{"compound": "TiGa", "space_group": "Cmcm, No. 63", "method": "MS-PBEl", "remark": "doubtful: it includes the strain energy of another functional's geometry", "energy relative to the P4/mmm phase [meV per atom]": 39.69}